a mean-field microkinetic model on r²SCAN+rVV10//rev-vdW-DF2 (worse than guessing on published processes) predicts that thermal atomic layer deposition of iridium on Ir(111) using CpIr(CO)2 followed by HI and then H2 (doses: 10 Pa for 2 s then 100 Pa for 10 s then 100 Pa for 10 s, with 5 s purges) (remark: this model missed its lab check; the precursor already loosens a ligand as it lands; the model has no sink for the precursor's carbon, so any that stays limits growth; self-limited growth) has a net number of Ir atoms deposited per unit area per cycle at 300 °C of 2.7 atoms/nm² and a net number of Ir atoms deposited per unit area per cycle at 400 °C of 4.2 atoms/nm².